DFT results

uncovered (110) face of tungsten, surface W atom (bonded to 10 W, and to N, C and Mo of the adsorbate; 0.1 Å above the adsorbate-free surface's top heavy atom) beside reacted Mo(NMe2)4 (split into C8H22MoN4 (on W) and 2 × H (on W)), adsorption density 0.88 nm⁻² by r2SCAN+rVV10 (remark: other products may be lower) → lower end of the W–W bond-length range 2.74 Å, upper end of the W–W bond-length range 3.25 Å, substrate–adsorbate bond distance d(W–N) 2.14 Å, substrate–adsorbate bond distance d(W–C) 2.48 Å, substrate–adsorbate bond distance d(W–Mo) 2.60 Å